Computed values

LuOBr, 2D sheet, parallel-stacked bilayer, Br on top of Br by r²SCAN+D4 -> E_vac − E_VBM 7.4 eV
Ta3Nb3Te2 in R32, 1 + 1 superlattice by DFT (PBEsol) -> cell volume per atom 18 Å³/atom
SrPt2Sb2 in P4/nmm by DFT (PBEsol) -> cell volume per atom 23 Å³/atom
Ti₂LiNaS₄ in P2/m, no. 10, (1,1) superlattice by DFT (PBEsol) -> near-Fermi-level density of states (DOS, window half-width ≈ 0.4 eV) 0.489 states/eV per atom
Cu₄PbCaO₆ in Pmm2, no. 25, (1,1) superlattice by r2SCAN meta-GGA -> mass density 6.299 g cm⁻³, nearest-neighbor distance averaged over all atoms 1.947 Å, length of lattice vector a 4.013 Å, b-axis length 10.57 Å, c-axis lattice parameter 3.714 Å, average distance from Ca to its 6 nearest neighbors 2.400 Å
BaCaZrPbO6 in C2/m, 2 + 2 superlattice by DFT (PBEsol) -> enthalpy of formation -2.6 eV/atom
CdZn2SeTe2 in C222 by optB88-vdW (remark: doubtful: it includes the strain energy of another functional's geometry) -> enthalpy of formation -0.4 eV/atom
RhW in Pmma, no. 51 by PET-OMat-S (machine-learned potential) -> VRH shear modulus G 133.7 GPa, VRH Young's modulus 345.0 GPa, maximum phonon frequency at Γ (simulation cell) 209.0 cm-1, ν_VRH 0.290, polycrystalline P-wave velocity 5.325 km s⁻¹, transverse acoustic velocity vT in polycrystalline form 2.896 km s⁻¹
KCsCAs₂ in Cm, no. 8, (1,1) superlattice by r²SCAN+D3(BJ) -> maximum phonon frequency at Γ (simulation cell) 1126 cm-1
InPdCoHf in P4/nmm, no. 129 by DFT (PBEsol) -> near-Fermi-level density of states (DOS, window half-width ≈ 0.4 eV) 0.607 states/eV per atom, spin polarisation in the vicinity of the Fermi level 0.66 %, highest spin magnetic moment among all atomic sites 0.749 μB
Pt2Cu3Ag3 in R-3m, 2 + 2 superlattice by r2SCAN meta-GGA -> cell volume per atom 15 Å³/atom
GaInAg₄ in C2/m, no. 12, (2,2) superlattice by HSE06 hybrid DFT (remark: doubtful: the k-mesh, or the interpolation on it, may be too coarse) -> near-Fermi-level density of states (DOS, window half-width ≈ 0.4 eV) 0.254 states/eV per atom
NiPd₄Fe₃ in I4/mmm, no. 139 by DFT (PBEsol) -> near-Fermi-level density of states (DOS, window half-width ≈ 0.4 eV) 0.865 states/eV per atom, spin polarisation in the vicinity of the Fermi level -59.29 %, highest spin magnetic moment among all atomic sites 3.097 μB, magnetocrystalline anisotropy per atom (positive favours an easy axis over an easy plane) -0.014 meV atom⁻¹, uniaxial magnetocrystalline anisotropy constant Ku (positive for easy axis) -0.177 MJ/m³, orbital moment m_orb of the most strongly magnetic element 0.073 μB
CuAg in R3̄m, no. 166 by EAM (force field) -> VRH shear modulus G 34.32 GPa, VRH Young's modulus 93.60 GPa, single-crystal elastic constant C11 175.0 GPa, single-crystal elastic constant C12 88.96 GPa, single-crystal elastic constant C13 80.75 GPa, single-crystal elastic constant C33 179.3 GPa
Pt₃Pd₃Nb₂ in Pmmn, no. 59, (2,2) superlattice by r2SCAN meta-GGA -> cell volume per atom 15 Å³/atom
Sn₄GaAlY₄ in Pmmm, no. 47, (1,1) superlattice by PET-OMat-S (machine-learned potential) -> VRH shear modulus G 29.72 GPa, VRH Young's modulus 76.95 GPa, ν_VRH 0.295, polycrystalline P-wave velocity 4.130 km s⁻¹, transverse acoustic velocity vT in polycrystalline form 2.229 km s⁻¹, Debye temperature ΘD from the average sound velocity 250.9 K
FeMoV₆ in Pm3̄, no. 200 by HSE06 hybrid DFT -> near-Fermi-level density of states (DOS, window half-width ≈ 0.4 eV) 0.779 states/eV per atom
ZrCo₂Ge₂ in I4/mmm, no. 139 by PBEsol+DMFT -> largest screened d-shell local moment in the paramagnetic phase 0.198 μB, largest instantaneous d-shell moment m_inst 1.392 μB, quasiparticle mass enhancement factor m*/mb 1.325
CoW in Pmma, no. 51 by MS-PBEl -> computed electronic band gap 0.0 eV
FeRhPt in I4mm by DFT-LDA (remark: not the ground state) -> cell volume per atom 13 Å³/atom
AlGa₃Ba in I4mm, no. 107 by r2SCAN meta-GGA -> enthalpy of formation -0.5 eV/atom
MgCa₃C in Pm3̄m, no. 221 by r2SCAN meta-GGA -> near-Fermi-level density of states (DOS, window half-width ≈ 0.4 eV) 0.901 states/eV per atom
SrNi3 in R-3m by PET-OMat-S (machine-learned potential) -> single-crystal elastic constant C44 15.41 GPa, maximum phonon frequency at Γ (simulation cell) 272.8 cm-1, ν_VRH 0.292, polycrystalline P-wave velocity 4.481 km s⁻¹, transverse acoustic velocity vT in polycrystalline form 2.429 km s⁻¹, Debye temperature ΘD from the average sound velocity 306.8 K
Bi₂Sc₃Te in P3̄m1, no. 164 by DFT-LDA -> near-Fermi-level density of states (DOS, window half-width ≈ 0.4 eV) 0.486 states/eV per atom